An In atom (neighbours O at 2.11, 2.14, 2.17, 2.20 and 2.26 Å; nearest metal In at 3.22 Å; 4.85 Å from the defect) at an O vacancy (charge +1; the missing O was bonded to 2 In, 1 Ga and 1 Zn; nearest metals Ga at 1.7 Å, In at 2.4 Å, Zn at 2.6 Å, In at 2.8 Å and Zn at 3.2 Å) in amorphous InGaZnO4 was studied in LAK on r2SCAN geometries (remark: not checked against measurements; a learned potential made the glass; the isotropic part lacks core polarization; this form is never the stable one in HSE06), where its A_iso(¹¹⁵In) equals 86.0 MHz, its smallest-magnitude principal value of the ¹¹⁵In hyperfine tensor equals 84.0 MHz, its ¹¹⁵In HFCC (intermediate-magnitude principal component) equals 84.0 MHz and its principal hyperfine parameter A_ii of ¹¹⁵In (largest in magnitude) equals 90.0 MHz.